DFT results

## trigonal LiTa2S4 [P-3m1, no. 164], sheet, 1L
optB88-vdW results
vacuum work function: 5.99 eV

## hexagonal Mg3Sn [P63/mmc, no. 194], (0001) surface plane, film thickness 7.8 Å
GGA-PBE results
vacuum work function: 3.29 eV

## trigonal ZrTe2 [P-3m1, no. 164], sheet, N = 3 layers
PBE+D3(BJ) results
vacuum work function: 4.90 eV

## orthorhombic WCrSi4 [Cmmm, no. 65], (100) surface plane, film thickness 9.0 Å
GGA-PBEsol results
remark: doubtful
vacuum work function: 4.42 eV

## fcc Ru, (110) surface plane, film thickness 8.1 Å
GGA-PBE results
vacuum work function: 4.29 eV
observed: Ru (P63/mmc): work function = 4.52 eV (mean of literature values, surface cleanliness less certain)

## tetragonal CeRu2Si2 [I4/mmm, no. 139], (100) surface plane, film thickness 8.3 Å
GGA-PBEsol results
vacuum work function: 4.30 eV

## hexagonal AlNb2 [P63/mmc, no. 194], (11-20) surface plane, film thickness 4.6 Å
GGA-PBEsol results
vacuum work function: 4.55 eV

## hexagonal ZrN [P63/mmc, no. 194], (10-10) surface plane, film thickness 11.1 Å
GGA-PBE results
vacuum work function: 3.42 eV
observed: ZrN (Fm-3m): work function = 3.9 eV

## ScSbSeTe2 [R3m], sheet, 3 layers
PBE+D3(BJ) results
remark: doubtful
vacuum work function: 5.64 eV

## monoclinic FePTe3 [C2/m, no. 12], sheet, 1L
rVV10 results
vacuum work function: 4.89 eV

## trigonal Sn3Bi2 [P-3m1, no. 164], (0001) surface plane, film thickness 21.0 Å
PW91 results
vacuum work function: 4.01 eV

## rhombohedral AuAg3 [R-3m, no. 166], (11-20) surface plane, film thickness 7.2 Å
GGA-PBEsol results
vacuum work function: 4.44 eV

## rhombohedral InNbSi2 [R3m, no. 160], (11-20) surface plane, film thickness 3.4 Å
GGA-PBEsol results
vacuum work function: 4.45 eV

## orthorhombic LiTi2O4 [Imm2, no. 44], (010) surface plane, film thickness 4.0 Å
r2SCAN+D3(BJ) results
vacuum work function: 2.40 eV

## Hf3P2 [Pnma], (010) surface, 3.6 Å film
GGA-PBEsol results
vacuum work function: 3.51 eV

## tetragonal CuBi2 [I4/mcm, no. 140], (101) surface plane, film thickness 6.6 Å
GGA-PBE results
vacuum work function: 4.19 eV